Computed values

Ta2TiSi2C5 (P3m1) by PET-OMAD-S (machine-learned potential) => elastic stiffness constant C44 56.35 GPa, Poisson's ratio (Voigt–Reuss–Hill average) 0.316, longitudinal acoustic velocity (polycrystalline average) 6.580 km s⁻¹, polycrystalline shear wave velocity 3.413 km s⁻¹, elastic Debye temperature θ_D 492.6 K